Simulation summary

ferroelectric lithium niobate (R3c, No. 161), Sc_Li defect | r²SCAN with HSE06 band edges (remark: a further charge may be stable) | highest stable charge: 2 e | lowest stable charge: 1 e
decomposition of Al(C2H5)3* to Al(C2H5)2* + C2H5* on Cl-covered Al/Rh-terminated RhAl(110) at 5.9 Cl/nm², in-plane cell area 1.01 nm² | optB88-vdW//rev-vdW-DF2 (remark: the same calculation in rev-vdW-DF2 missed its lab check on clean surfaces' barriers; the layer rearranges into a higher form than its reference, and a lower one may exist; it may split as it lands; the saddle has no imaginary mode on a rigid slab) | activation barrier from the adsorbed reactant: 0.31 eV